Simulation summary

an S vacancy near the interface of h-BN on monolayer MoS2 (1.5 Å into the monolayer MoS2 from interface 1, total charge +1, reaction: H in the S vacancy → the vacancy + H on a nearby anion) was studied in r2SCAN+rVV10 (remark: one path at one site in one model; may include a change elsewhere in the stack; only H's modes are counted; not checked against measurements), where its ZPE correction to E<sub>a</sub>,fwd with ordinary hydrogen (protium) equals 0.008 eV, its zero-point vibrational energy (ZPVE) correction to the forward barrier height, deuterium case equals 0.006 eV, its ZPVE correction to the reverse reaction barrier with H equals -0.129 eV, its ZPE(transition state) − ZPE(final state) for deuterium equals -0.091 eV, its reaction ZPE change, products minus reactants, with ¹H equals 0.137 eV and its reaction-energy shift from zero-point motion for ²H equals 0.097 eV.
an O vacancy near the interface of amorphous Al2O3 on β-Ga2O3(-201) (0.7 Å into the amorphous Al2O3 from interface 2, total charge 0, reaction: the O vacancy + H2 → 2 H on its cations) was studied in r2SCAN meta-GGA (remark: one path at one site in one model; only H's modes are counted; not checked against measurements), where its ZPE correction to E<sub>a</sub>,fwd with ordinary hydrogen (protium) equals -0.123 eV, its zero-point vibrational energy (ZPVE) correction to the forward barrier height, deuterium case equals -0.087 eV, its ZPVE correction to the reverse reaction barrier with H equals -0.100 eV, its ZPE(transition state) − ZPE(final state) for deuterium equals -0.071 eV, its reaction ZPE change, products minus reactants, with ¹H equals -0.023 eV and its reaction-energy shift from zero-point motion for ²H equals -0.016 eV.